Simulation summary

| formula | symmetry | functional | remark | excess enthalpy over a mechanical mixture of P21/m CsSnFBr$_{2}$ and P21/m CsGeFBr$_{2}$ [meV atom⁻¹] |
|---|---|---|---|---|
| ordered CsSn$_{0.5}$Ge$_{0.5}$FBr$_{2}$ | Pm, #6 | WC | doubtful: the cell and its end members may not have kept one structure | 1.970 |